Computed values

At the r²SCAN level, the (10-12) surface of ScTiSbO6 (P-31c) (ending in 2 O over 2 O and TiSb) shows a γ_surf of 1.00 J/m².
At the r²SCAN level, a (011)-oriented surface of K2Be(SeO4)2·2H2O (P21/c, monoclinic) (OH-terminated, with O beneath) shows a γ_surf of 0.27 J/m².
At the r²SCAN+rVV10 level, a (001)-oriented surface of La5AuSe4 (Immm, orthorhombic) (terminated by half a plane of LaAu, with LaSe beneath) shows a γ_surf of 1.20 J/m².
According to r²SCAN+U, a (100)-oriented surface of SrFe3(P2O7)2 (P21/c, monoclinic) (terminated by half a plane of FeO2, with O beneath) has a γ_surf of 0.89 J/m².
According to r²SCAN, a (110)-oriented surface of orthorhombic indium vanadate (O-terminated, with V and 2 O beneath) has a γ_surf of 1.28 J/m².
At the r²SCAN level, a (01-11)-oriented surface of Ag2CrO2 (P-3m1, trigonal) (O-terminated, with Ag beneath) shows a γ_surf of 1.02 J/m².
At the r²SCAN level, the (121) surface of SrTiO3 (Imma) (ending in O over SrTiO) shows a γ_surf of 1.24 J/m².
At the r²SCAN level, a (10-4)-oriented surface of Sc6Se2S (P21/c, monoclinic) (Se-terminated, with Sc beneath) shows a γ_surf of 0.97 J/m².
According to r²SCAN, a (10-10)-oriented surface of LaMgPd2Ge2 (P-3m1, trigonal) (terminated by half a plane of LaMg, with PdGe beneath) has a γ_surf of 1.41 J/m².
According to r²SCAN, a (010)-oriented surface of Yb2Zn3Ge3 (C2/m, monoclinic) (Yb2Zn3Ge3-terminated, with Yb2Zn3Ge3 beneath) has a γ_surf of 1.10 J/m².
At the r²SCAN level, a (01-12)-oriented surface of MnCo2Al4 (R-3m, rhombohedral) (terminated by half a plane of Mn, with Al beneath) shows a γ_surf of 2.03 J/m².
According to r²SCAN, a (001)-oriented surface of Ca2NiO4 (I4/mmm, tetragonal) (O-terminated, with Ca beneath) has a γ_surf of 0.84 J/m².